MgY2Au in P4/mmm was studied in HISS, where its theoretical band-gap energy equals 0.00 eV.

Within DFT (PBEsol), orthorhombic CaLaCd2Si2 in Imm2, orthorhombic is found to have a ΔHf of -0.43 eV atom⁻¹.

monoclinic Sr2ZnPAs in P2_1/m, monoclinic was studied in hybrid DFT (HSE06), where its average volume per atom equals 28.1 Å³/atom.

Within hybrid DFT (HSE06), orthorhombic Tl3NbO4 in Imm2, orthorhombic is found to have a theoretical smallest direct gap of 3.837 eV.

triclinic Li2ZnCdIn2Se6 in P1, triclinic was studied in r2SCAN+D3(BJ)-ATM, where its hole effective mass mh* harmonically averaged over directions equals 0.474 mₑ and its mixing energy relative to LiCdInSe3 and LiZnInSe3 in the Cm structure equals 1.414 meV per atom.

VCr7 in Pm-3 was studied in hybrid DFT (HSE06), where its average volume per atom equals 11.5 Å³/atom.

Within DFT (PBEsol), cubic CaAgLaGa in F-43m, cubic is found to have a resistivity ρ at 300 K of 37.3 μΩ·cm.

Within PET-MAD-S 1.6 (machine-learned potential), hexagonal SrCaNCl in P6_3mc, hexagonal is found to have an average volume per atom of 21.1 Å³/atom.